Computed values

[r2SCAN] B2Ga2InP5 (space group #160), arsenic at the phosphorus position (site 5 of 5), 1 in every 15 substituted: lattice constant a = 3.665 Å, lattice constant c = 46.08 Å, mean distance from the doped site to its nearest neighbour = 2.046 Å, change in volume per atom = 0.759 %
[PBEsol] AuPt2, (0001) film, approximately 14 Å thick, {111} in cubic notation: lattice constant a = 2.785 Å, mean distance to the nearest neighbour = 2.783 Å, height between the outermost atoms = 11.66 Å
[r2SCAN] Hf2S3TaTe3, antimony at the tellurium position (site 2 of 3) in a sheet, 1 in every 9 substituted: lattice constant a = 3.694 Å, lattice constant b = 19.26 Å, height between the outermost atoms = 3.858 Å, mean distance from the doped site to its 3 nearest neighbours = 2.838 Å, change in area per atom = -0.068 %
[HSE06] CsLiO4Se (space group #216): lattice constant a = 8.164 Å, density = 3.453 g/cm³, mean distance to the nearest neighbour = 1.924 Å, mean distance from Cs to its 16 nearest neighbours = 3.442 Å
[r2SCAN] In3Pt2 (space group #164), rhodium at the platinum position, 1 in every 12 substituted: lattice constant a = 4.562 Å, lattice constant c = 5.576 Å, mean distance from the doped site to its 11 nearest neighbours = 2.879 Å, change in volume per atom = -0.402 %
[r2SCAN] Ta2W3 (space group #123): lattice constant a = 3.212 Å, lattice constant c = 16.08 Å
[r2SCAN] Sn2TiO4 (space group P42/mbc), Zr substituting for Sn, 1 in 8: lattice constant a = 8.440 Å, lattice constant c = 5.951 Å, mean distance from the doped site to its 3 nearest neighbours = 1.966 Å, change in volume per atom = -1.796 %
[r2SCAN] Ru3ScTi2 (space group #123): lattice constant a = 3.096 Å, lattice constant c = 9.403 Å, density = 8.176 g/cm³, mean distance to the nearest neighbour = 2.661 Å, shortest distance between two atoms = 2.627 Å
[r2SCAN] η-carbide-type Cu3OTi3, germanium at the copper position (12-fold site), 1 in every 12 substituted: lattice constant a = 11.17 Å, mean distance from the doped site to its 12 nearest neighbours = 2.659 Å, change in volume per atom = 0.473 %
[r2SCAN] MoRu7Co2 (space group Cm): lattice constant a = 9.615 Å, lattice constant b = 2.683 Å, lattice constant c = 10.15 Å
[r2SCAN] SiSn (space group #8), gallium at the tin position (next to 4 Si), 12.5% Ga substitution: lattice constant a = 14.19 Å, lattice constant b = 4.119 Å, lattice constant c = 7.287 Å, mean distance from the doped site to its 4 nearest neighbours = 2.483 Å, change in volume per atom = -3.238 %
[r2SCAN] Ni3Zn (space group #139): lattice constant a = 3.554 Å, lattice constant c = 13.93 Å